Li2NH (space group Pnma, #62); GGA-PBE; ρ_calc: 1.41 g/cm³; E_hull (compound itself excluded from the hull): -19 meV/atom; atomization energy per atom: 3.19 eV per atom; vs experimental value: Li2NH (phase not stated): density 1.48 g/cm³
SrRh2B2 (space group Fddd, #70); r2SCAN meta-GGA; modulus of rigidity (G): 63 GPa; Young's modulus E: 166 GPa
AgAuF4 (space group I4/mcm, #140); rev-vdW-DF2; E_f: -1.2 eV per atom
GdAg4In (space group P63mc); r2SCAN meta-GGA; maximum magnetic moment on an individual atom: 7.14 Bohr magnetons; spontaneous magnetization: 0.00 T; abs(P(EF)): 0.0 %; energy by which FM order is favored over the best competing order: -13 meV per magnetic atom
Mn2VO4 (space group C2/m, #12); r2SCAN meta-GGA; E_hull (compound itself excluded from the hull): 6 meV/atom
MgAl7P7Te (space group Pmc2_1, #26); r2SCAN meta-GGA; theoretical Eg (direct): 2.19 eV
Bi4Te2O9Br2 (space group P4mm, #99); r²SCAN+rVV10; volume per atom: 17 A^3/atom
FeWCl5 (space group C2/m, #12); r²SCAN+U+rVV10; ρ_calc: 4.25 g/cm³
CoRh2GeO6 (space group R3); r²SCAN+U; volume per atom: 10 A^3/atom
tetragonal scheelite BiVO4; r²SCAN+U; theoretical Eg (direct): 2.52 eV
MnGaP2 (space group I-42d, #122); r2SCAN meta-GGA; ρ_calc: 3.78 g/cm³; E_hull (compound itself excluded from the hull): 212 meV/atom; atomization energy per atom: 3.54 eV per atom; Fermi-level density of states: 0.21 per eV per atom
LaAuPb (space group P6_3mc, #186), spin-unpolarized; r2SCAN meta-GGA; ρ_calc: 11.00 g/cm³; atomization energy per atom: 4.23 eV per atom; Fermi-level density of states: 0.06 per eV per atom
K2CuPd2O4 (space group Cm, #8); the learned potential PET-MAD, at its own relaxed structure and not DFT's; mean atomic volume of the MLFF-optimized structure: 13.52 A^3/atom; formation energy from a machine learning potential at its own optimized geometries: -0.929 eV per atom; ΔE_MLIP vs. competing phases (all phases MLIP-relaxed): 75 meV/atom
Na2TlBi5 (space group I4/mmm, #139); r2SCAN meta-GGA; net magnetic moment μ: 0.0 μB per atom
MnCl (space group R-3m); r2SCAN meta-GGA; E_f: -1.0 eV per atom
Y2Ir5B4 (space group Cmmm); r2SCAN meta-GGA; net magnetic moment μ: 0.0 μB per atom